Relaxed structures from a DFT study of interstitial H near the interface of orthorhombic HfO2(100) on amorphous SiO2

They can include metastable forms and reference structures, such as a clean host or a free molecule. Learned potentials proposed many of the starting structures, and made any amorphous part.

A periodic cell (HHf50O174Si37, net moment 1 μB), relaxed in HSE06:
262
Lattice="11.2608 0 0 0.0512 11.2991 0 0 0 25.829" pbc="T T T"
O 9.648 7.971 0.008
O 11.167 10.22 0.036
O 6.716 1.076 0.146
O 2.876 6.009 0.154
O 4.941 7.641 0.214
O 9.275 1.907 0.287
O 0.343 6.764 0.32
O 7.241 8.844 0.259
O 4.873 4.148 0.42
O 2.449 10.917 0.38
Hf 2.401 1.833 0.941
Hf 9.078 4.115 0.946
Hf 1.093 4.957 0.951
Hf 3.549 9.292 1.081
Hf 11.254 8.57 1.188
Hf 5.881 2.791 1.35
Hf 4.62 5.874 1.284
Hf 6.809 10.683 1.254
Hf 10.424 0.608 1.428
Hf 8.196 7.378 1.397
O 8.758 10.707 1.747
O 4.224 1.604 1.782
O 10.868 3.699 1.841
O 6.555 6.188 1.875
O 1.856 8.428 1.891
O 0.944 1.09 2.443
O 7.671 3.322 2.414
O 2.015 3.39 2.427
O 5.316 10.053 2.394
O 9.888 7.903 2.55
O 8.857 5.59 2.569
O 4.154 7.876 2.637
O 6.464 1.013 2.716
O 3.212 5.564 2.65
O 10.995 10.189 2.667
O 0.723 6.119 2.938
O 5.295 3.998 3.026
O 7.481 8.64 2.979
O 3.02 10.681 3.014
O 9.77 1.622 3.104
Hf 4.594 0.509 3.592
Hf 0.263 2.836 3.602
Hf 7.034 5.094 3.635
Hf 2.418 7.294 3.603
Hf 9.241 9.657 3.703
Hf 7.922 1.806 4.009
Hf 3.423 4.055 4.005
Hf 10.268 6.275 4.007
Hf 5.636 8.555 3.954
Hf 1.263 10.832 3.97
O 3.491 1.964 4.456
O 10.306 4.221 4.514
O 5.808 6.499 4.474
O 1.254 8.749 4.497
O 8.074 11.056 4.522
O 0.515 1.282 5.009
O 7.277 3.555 5.045
O 9.535 8.073 5.04
O 5.051 10.315 5.008
O 2.744 5.801 5.104
O 1.674 3.534 5.204
O 8.439 5.804 5.193
O 3.931 8.049 5.234
O 10.678 10.336 5.241
O 6.161 1.294 5.301
O 9.131 2.022 5.745
O 4.658 4.248 5.711
O 0.177 6.51 5.715
O 6.926 8.792 5.67
O 2.461 11.045 5.706
Hf 0.075 8.595 6.247
Hf 2.296 1.79 6.256
Hf 9.07 4.069 6.273
Hf 4.556 6.319 6.258
Hf 6.827 10.849 6.26
Hf 10.322 0.626 6.592
Hf 5.835 2.866 6.645
Hf 1.359 5.11 6.641
Hf 8.086 7.396 6.577
Hf 3.638 9.637 6.595
O 6.399 6.205 7.1
O 1.914 8.521 7.122
O 4.113 1.735 7.175
O 10.898 3.958 7.157
O 8.64 10.787 7.157
O 0.829 1.132 7.572
O 9.864 7.928 7.621
O 5.394 10.201 7.629
O 7.609 3.425 7.695
O 3.144 5.639 7.67
O 8.747 5.663 7.808
O 4.264 7.942 7.831
O 10.998 10.171 7.792
O 6.499 1.153 7.939
O 1.985 3.375 7.903
O 0.768 6.237 8.33
O 7.502 8.527 8.317
O 9.741 1.737 8.408
O 5.24 3.939 8.408
O 3.07 10.776 8.354
Hf 4.723 0.634 8.926
Hf 0.185 2.867 8.918
Hf 6.922 5.193 8.882
Hf 2.499 7.396 8.851
Hf 9.194 9.696 8.851
Hf 1.222 10.777 9.125
Hf 10.172 6.391 9.159
Hf 7.902 1.912 9.322
Hf 3.416 4.017 9.324
Hf 5.682 8.666 9.267
O 1.211 8.727 9.637
O 5.679 6.572 9.667
O 10.278 4.326 9.806
O 8.245 11.213 9.937
O 3.52 1.948 9.964
O 0.634 1.215 10.079
O 2.724 5.81 10.229
O 9.564 8.132 10.207
O 5.146 10.429 10.22
O 10.669 10.336 10.326
O 7.276 3.697 10.379
O 8.382 5.947 10.365
O 3.872 8.164 10.503
O 6.161 1.447 10.586
O 1.601 3.526 10.591
O 6.975 8.917 10.937
O 4.636 4.288 11.027
O 11.265 6.537 10.991
O 9.109 2.196 11.125
O 2.258 10.81 11.09
Hf 4.446 6.378 11.409
Hf 0.125 8.63 11.408
Hf 2.166 1.545 11.48
Hf 9.009 4.255 11.463
Hf 9.946 0.405 11.644
Hf 6.709 10.922 11.634
Hf 1.233 5.249 11.823
Hf 8.205 7.53 11.811
Hf 5.892 3.037 12.073
O 6.363 6.334 12.129
O 1.817 8.207 12.269
Hf 3.339 9.466 12.277
O 10.817 3.975 12.484
O 0.284 1.474 12.58
O 8.437 11.043 12.556
O 3.01 5.786 12.798
O 3.465 0.995 12.924
O 8.761 5.782 12.95
O 9.869 8.154 12.853
O 10.96 10.283 12.897
O 5.167 10.351 13.04
O 6.08 1.257 13.087
O 4.607 7.712 13.13
O 1.897 3.266 13.228
O 7.456 3.786 13.187
Si 0.285 2.862 13.383
Si 6.087 7.199 13.54
O 7.276 8.237 13.516
O 4.536 3.402 13.55
Si 4.782 0.506 13.74
O 0.806 5.827 13.744
Si 10.315 9.252 13.985
Si 7.8 5.133 14.107
O 2.724 9.837 14.149
Si 3.163 3.492 14.349
Si 2.282 6.102 14.287
O 6.464 5.98 14.583
O 11 2.672 14.84
O 0.323 8.7 14.799
O 2.892 4.866 15.141
Si 1.895 8.901 15.149
O 9.187 9.59 15.094
O 2.549 7.414 15.161
O 4.757 0.669 15.366
O 2.847 2.331 15.436
O 8.683 4.972 15.445
O 0.381 0.292 15.954
Si 11.027 1.759 16.169
Si 4.088 1.816 16.328
O 9.487 7.342 16.408
O 5.025 3.147 16.494
O 9.475 1.56 16.568
Si 9.194 8.93 16.587
Si 9.383 5.759 16.686
O 1.816 9.508 16.669
O 10.778 5.009 17.023
Si 0.582 10.45 17.118
O 0.548 2.626 17.285
O 7.461 3.073 17.261
O 7.77 9.137 17.387
O 10.434 9.652 17.361
Si 6.006 3.583 17.7
O 3.668 1.383 17.838
Si 8.654 2.166 17.813
Si 11.041 3.804 18.086
O 6.065 5.155 18.105
O 8.599 5.561 18.067
O 0.907 11.278 18.474
O 8.017 0.954 18.652
O 9.687 3.092 18.657
Si 7.059 8.899 18.852
O 5.535 2.756 19.003
Si 7.307 5.799 18.964
O 5.447 9.047 19.143
Si 4.237 1.85 19.302
O 0.654 4.311 19.316
O 7.287 7.367 19.255
O 1.266 6.881 19.657
Si 8.415 0.079 19.943
O 7.781 9.925 19.87
Si 0.328 10.92 19.938
O 10.042 11.25 20.024
O 4.705 0.549 20.109
O 0.534 9.342 20.052
O 3.279 2.66 20.346
Si 1.151 5.42 20.344
O 7.443 5.055 20.384
O 3.072 8.706 20.372
Si 1.539 8.211 20.54
Si 4.677 8.775 20.566
O 2.619 5.087 20.892
O 0.988 0.441 21.114
O 7.962 0.879 21.243
O 5.064 4.353 21.181
O 5.182 7.43 21.317
Si 3.555 3.896 21.394
O 0.179 5.512 21.639
Si 4.68 0.178 21.687
Si 6.566 4.616 21.663
O 5.053 9.909 21.663
H 10.172 2.932 21.875
O 1.07 7.923 22.067
O 7.204 3.259 22.235
O 3.256 0.435 22.341
Si 7.226 1.666 22.404
Si 1.687 0.655 22.536
O 5.736 1.062 22.526
O 6.487 5.768 22.8
Si 0.452 6.61 22.805
Si 5.457 7.019 22.861
O 3.358 3.659 22.99
O 1.387 2.127 23.138
O 4.082 6.69 23.625
O 1.237 10.876 23.647
O 10.356 6.755 23.66
O 6.167 8.215 23.718
O 8.079 1.408 23.759
O 1.614 6.21 23.836
Si 2.509 2.842 24.107
Si 2.822 6.95 24.639
O 3.314 1.738 24.942
O 2.655 8.474 25.145
Si 10.149 6.428 25.249
Si 5.869 8.674 25.219
Si 1.147 11.062 25.23
Si 7.906 1.921 25.252
O 1.874 3.569 25.471
O 10.639 4.783 25.505
O 7.416 3.417 25.613
O 5.201 10.096 25.612
O 0.587 1.227 25.751
O 8.604 5.885 25.799

A periodic cell (HHf50O174Si37, charge -1), relaxed in HSE06:
262
Lattice="11.2608 0 0 0.0512 11.2991 0 0 0 25.829" pbc="T T T"
O 11.159 10.27 0.015
O 6.719 1.134 0.079
O 2.871 6.052 0.141
O 9.254 1.942 0.248
O 4.921 7.704 0.214
O 0.331 6.789 0.314
O 7.226 8.889 0.281
O 4.866 4.185 0.423
O 2.439 10.956 0.382
Hf 2.412 1.863 0.933
Hf 9.077 4.129 0.906
Hf 1.085 4.975 0.908
Hf 3.541 9.334 1.082
Hf 11.258 8.612 1.153
Hf 6.805 10.764 1.207
Hf 5.907 2.822 1.306
Hf 4.618 5.919 1.258
Hf 10.408 0.654 1.388
Hf 8.204 7.409 1.379
O 8.749 10.734 1.731
O 4.238 1.629 1.776
O 10.872 3.716 1.816
O 6.553 6.218 1.857
O 1.846 8.461 1.9
O 0.935 1.12 2.428
O 2.023 3.423 2.42
O 7.682 3.358 2.4
O 5.353 10.091 2.394
O 9.906 7.931 2.525
O 8.859 5.621 2.556
O 4.15 7.922 2.637
O 10.991 10.223 2.645
O 6.481 1.058 2.685
O 3.242 5.598 2.651
O 0.733 6.131 2.936
O 5.309 4.004 3.029
O 7.504 8.616 3.007
O 3.029 10.711 3.002
O 9.767 1.652 3.087
Hf 4.612 0.54 3.572
Hf 0.267 2.861 3.579
Hf 7.035 5.118 3.612
Hf 2.417 7.315 3.592
Hf 9.24 9.678 3.679
Hf 5.646 8.579 3.94
Hf 1.26 10.857 3.944
Hf 7.928 1.836 3.989
Hf 3.435 4.074 3.987
Hf 10.271 6.297 3.984
O 3.49 1.979 4.447
O 10.306 4.24 4.503
O 5.808 6.518 4.469
O 1.257 8.774 4.493
O 8.07 11.078 4.507
O 0.514 1.303 4.992
O 7.282 3.579 5.035
O 9.541 8.093 5.026
O 5.051 10.337 4.999
O 2.746 5.819 5.098
O 1.677 3.552 5.198
O 8.443 5.824 5.187
O 3.935 8.068 5.23
O 10.677 10.357 5.227
O 6.158 1.316 5.281
O 9.131 2.039 5.737
O 4.658 4.265 5.708
O 0.178 6.527 5.707
O 6.925 8.812 5.674
O 2.454 11.06 5.697
Hf 2.295 1.804 6.24
Hf 4.556 6.337 6.245
Hf 0.074 8.612 6.231
Hf 6.825 10.869 6.244
Hf 9.07 4.088 6.259
Hf 10.321 0.64 6.576
Hf 5.835 2.883 6.632
Hf 1.358 5.125 6.628
Hf 8.086 7.41 6.563
Hf 3.635 9.653 6.58
O 6.399 6.219 7.096
O 1.911 8.535 7.119
O 8.638 10.801 7.149
O 4.11 1.751 7.167
O 10.894 3.973 7.153
O 0.824 1.147 7.559
O 9.861 7.94 7.612
O 5.39 10.218 7.616
O 7.606 3.439 7.687
O 3.142 5.653 7.663
O 8.743 5.674 7.808
O 4.261 7.956 7.826
O 10.994 10.184 7.782
O 6.497 1.167 7.928
O 1.98 3.389 7.904
O 0.763 6.246 8.326
O 7.5 8.538 8.314
O 3.066 10.79 8.349
O 9.738 1.749 8.403
O 5.236 3.948 8.403
Hf 2.496 7.404 8.844
Hf 9.191 9.703 8.839
Hf 4.719 0.647 8.914
Hf 0.18 2.876 8.909
Hf 6.918 5.202 8.877
Hf 1.218 10.783 9.116
Hf 10.17 6.395 9.155
Hf 7.899 1.92 9.314
Hf 3.411 4.024 9.321
Hf 5.679 8.674 9.257
O 1.202 8.731 9.63
O 5.673 6.581 9.661
O 10.277 4.328 9.815
O 8.243 11.219 9.933
O 3.517 1.953 9.967
O 0.635 1.221 10.066
O 2.714 5.814 10.224
O 9.558 8.135 10.199
O 5.149 10.438 10.2
O 10.663 10.342 10.319
O 7.273 3.701 10.372
O 8.379 5.947 10.371
O 3.865 8.173 10.5
O 6.158 1.452 10.578
O 1.598 3.527 10.606
O 6.97 8.919 10.935
O 4.634 4.297 11.017
O 11.258 6.534 10.992
O 9.101 2.197 11.125
O 2.243 10.808 11.088
Hf 4.432 6.385 11.403
Hf 0.115 8.632 11.398
Hf 2.151 1.547 11.481
Hf 9 4.254 11.473
Hf 9.928 0.4 11.643
Hf 6.695 10.923 11.626
Hf 1.215 5.241 11.836
Hf 8.194 7.526 11.812
Hf 5.878 3.034 12.063
O 6.35 6.336 12.121
O 1.803 8.203 12.265
Hf 3.314 9.466 12.289
O 10.796 3.962 12.516
O 0.271 1.468 12.572
O 8.419 11.048 12.556
O 2.996 5.784 12.794
O 9.87 8.132 12.842
O 3.44 0.976 12.925
O 10.941 10.267 12.892
O 8.741 5.772 12.97
O 5.154 10.341 13.024
O 6.05 1.251 13.082
O 4.592 7.708 13.129
O 7.435 3.778 13.181
O 1.862 3.253 13.268
Si 0.251 2.835 13.416
O 4.514 3.402 13.525
Si 6.074 7.194 13.536
O 7.262 8.232 13.511
Si 4.76 0.488 13.739
O 0.802 5.824 13.756
Si 10.316 9.224 13.982
Si 7.775 5.115 14.123
O 2.713 9.828 14.166
Si 2.281 6.103 14.292
Si 3.158 3.492 14.352
O 6.439 5.973 14.576
O 10.913 2.584 14.849
O 0.327 8.68 14.792
O 2.905 4.872 15.14
O 9.179 9.527 15.082
O 2.55 7.412 15.17
Si 1.887 8.897 15.178
O 4.723 0.614 15.363
O 2.881 2.342 15.445
O 8.618 4.915 15.479
O 0.387 0.246 15.946
Si 11.02 1.704 16.212
Si 4.097 1.779 16.341
O 9.472 7.264 16.415
O 5.144 3.014 16.524
Si 9.176 8.857 16.575
O 9.526 1.432 16.748
Si 9.349 5.685 16.725
O 1.788 9.49 16.701
O 10.754 4.939 17.016
Si 0.534 10.424 17.142
O 0.592 2.617 17.252
O 7.735 9.047 17.321
O 10.409 9.587 17.348
O 7.544 2.875 17.465
O 3.575 1.393 17.826
Si 6.071 3.391 17.8
Si 8.756 2.009 18.054
Si 11.092 3.77 18.103
O 8.61 5.469 18.126
O 6.098 4.959 18.189
O 0.716 0.015 18.476
O 9.811 3.019 18.77
Si 7.132 8.802 18.835
O 8.185 0.815 18.954
Si 7.306 5.667 19.038
O 5.526 2.557 19.059
O 7.151 7.242 19.163
O 5.572 9.164 19.188
Si 4.141 1.782 19.32
O 0.751 4.35 19.268
O 1.403 6.899 19.642
O 8.127 9.612 19.793
O 0.639 9.333 19.979
Si 0.393 10.911 20.002
O 4.412 0.407 20.073
Si 8.558 11.116 20.216
Si 1.224 5.443 20.327
O 3.289 2.69 20.374
O 3.162 8.788 20.385
O 10.151 11.206 20.392
O 7.49 5.024 20.498
Si 1.65 8.236 20.523
Si 4.769 8.894 20.593
O 2.657 5.099 20.937
O 1.244 0.398 21.071
H 8.279 2.312 21.06
O 5.114 4.417 21.184
O 5.222 7.52 21.318
Si 3.625 3.919 21.413
O 7.785 0.157 21.575
O 0.204 5.563 21.589
Si 4.756 0.266 21.665
O 5.167 9.996 21.709
Si 6.59 4.636 21.811
O 1.133 7.952 22.042
O 5.786 1.372 22.163
Si 7.437 1.751 22.155
O 3.401 0.461 22.507
Si 1.82 0.657 22.543
O 7.104 3.39 22.622
O 6.482 5.886 22.849
Si 0.473 6.649 22.766
Si 5.459 7.117 22.86
O 3.414 3.705 23.015
O 1.46 2.131 23.121
O 4.064 6.806 23.612
O 10.376 6.795 23.631
O 1.274 10.899 23.636
O 8.144 1.452 23.669
O 6.162 8.307 23.73
O 1.607 6.245 23.832
Si 2.559 2.868 24.098
Si 2.806 7.005 24.628
O 3.355 1.785 24.974
Si 7.906 1.976 25.128
Si 10.151 6.462 25.217
O 2.608 8.517 25.17
Si 5.86 8.736 25.226
Si 1.149 11.103 25.211
O 1.884 3.597 25.453
O 10.641 4.81 25.471
O 7.419 3.459 25.606
O 5.185 10.154 25.624
O 0.594 1.269 25.734
O 8.614 5.919 25.785
O 9.647 8.009 25.809
